Simulation summary

Q: What does PBE give for HfTiS4 (space group Pc) (remark: doubtful)?
A: The electron effective mass m* is 1.32 m_e.

Q: What does PBE give for a neutral Li interstitial in SiC (space group I-4m2) (under +1% of biaxial strain in the (001) plane, 32-atom cell)?
A: The largest displacement magnitude among host-lattice atoms is 0.089 Å.

Task: estimate the PBE+D3(BJ) result for ScGaO₃ (space group P3m1).
Answer: calculated direct gap E_g,dir 1.731 eV

Q: What does PBEsol give for a (010)-oriented surface of Al₃CuPtTi (space group Amm2) (t_film = 3.7 Å)?
A: The electron work function is 4.00 eV.

Q: What does PET-OMAD-S (machine-learned potential) give for diamond cubic elemental silicon (space group Fd3̄m)?
A: The B_0 is 88 GPa.
In experiments on Si (Fd-3m), the bulk modulus is 99 GPa (experimental reference value).

Q: What does HSE06@PBE give for a (112̄0)-oriented surface of LaNaOSe (space group R3m) (t_film = 6.0 Å)?
A: The calculated energy gap is 2.64 eV.

Task: estimate the PBEsol result for a (110)-oriented surface of NiFeB (space group Fmmm) (t_film = 3.6 Å).
Answer: γ_surf 2.72 J/m^2

Q: What does PET-OMat-S (machine-learned potential) give for the (100) surface of NbPSe (space group Immm) (5.1 Å film)?
A: The γ_surf is 1.03 J/m^2.

Task: estimate the LDA result for a Se-on-Sb substitution in Al₆As₂PSb₃ (space group P31m) (doped with 5.56% selenium).
Answer: calculated maximum gap around the Fermi energy 0.269 eV and calculated E_gap (HOMO-LUMO) 0.000 eV

Task: estimate the r2SCAN result for neutral Ge on the As site in chalcopyrite cadmium germanium diarsenide (32-atom cell, μ_i = μ_i(pure element)).
Answer: defect formation energy 1.18 eV

Q: What does PBEsol give for As substituting for O (site 5 of 7) in La2Ti2O7 (space group Cmc21) (7.14% As)?
A: The average nearest-neighbor distance at the doped site is 2.532 Å and the volume change per atom is 13.25 %.

Task: estimate the MS2 result for Ga2AlAs3 (space group Imm2).
Answer: calculated direct gap E_g,dir 1.474 eV

Task: estimate the r2SCAN result for a (010) film of TiRuO4 (about 13 Å thick ({110} on the underlying tetragonal axes)) (remark: doubtful).
Answer: electron work function 5.92 eV

Q: What does r2SCAN give for In₃AlAsSb₃ (space group R3m)?
A: The electron effective mass m* is 0.03 m_e.

Task: estimate the LDA result for a neutral Sb vacancy (next to 2 Cd, 6 Na and 1 Sr) in Na2SrCdSb2 (space group Pmc21) (24-atom cell, from the pure elements) (remark: doubtful: it includes the strain energy of another functional's geometry).
Answer: defect formation energy 2.34 eV

Task: estimate the PBEsol result for a Zn-on-In substitution in CuPt-type GaInAs₂ (-1% biaxial strain in the (0001) plane (cubic {111}), 14.3% Zn substitution).
Answer: lattice parameter a 4.118 Å, c-axis lattice parameter 20.31 Å, doped-site bond distance d_avg, averaged over the 4 nearest neighbours 2.422 Å and volume change per atom -1.041 %